DFT results

| Compound | System | Theory | Remark | Result |
|---|---|---|---|---|
| a free-standing (111) film of 5 cation layers cut from polar orthorhombic (Pca21) ZrO2 | polar axis c, with 1 HCl taken up on each face per 46 Å² cell | PBEsol on r²SCAN+rVV10 geometries | not checked against measurements; includes the effect of the field from its faces' net charge; it may have no barrier to the lower form; only metastable | excess energy per surface area (mean of both faces, relative to the crystal and free HCl at 0 K) 0.749 J/m²; energy relative to the bulk monoclinic (P21/c) phase and free HCl at 0 K 266.2 meV per cation; energy change from the bare film (per HCl taken up, negative if favorable) -1.549 eV |
| a free-standing (101) film of 2 cation layers cut from tetragonal (P42/nmc) Hf0.5Zr0.5O2 | indexed on a 3.6 × 3.6 × 5.2 Å cell, Hf and Zr in alternate planes, with 4 × (O replaced by 2 F) on each face per 45 Å² cell | one-shot HSE06 on r²SCAN+rVV10 orbitals and geometries | not checked against measurements; the film left that phase as it relaxed, and what it became depends on the search; the phase may yet survive in DFT | excess energy per surface area (mean of both faces, relative to the crystal and free HF and H2O at 0 K) -1.158 J/m²; energy relative to the bulk monoclinic (P21/c) phase and free HF and H2O at 0 K -688.8 meV per cation; energy change from the bare film (per O replaced by 2 F, taking up HF and giving off H2O, negative if favorable) -1.605 eV |
| freestanding (101)-oriented HfO₂ thin film 8 cation layers thick, cut from the ferroelectric orthorhombic Pca2_1 phase | polar axis c, with 1 H2O taken up on each face per 36 Å² cell | LDA on r²SCAN+rVV10 geometries | not checked against measurements; includes the effect of the field from its faces' net charge; it may have no barrier to the lower form; only metastable | excess energy per surface area (mean of both faces, relative to the crystal and free H2O at 0 K) 1.049 J/m²; energy relative to the bulk monoclinic (P21/c) phase and free H2O at 0 K 346.5 meV per cation |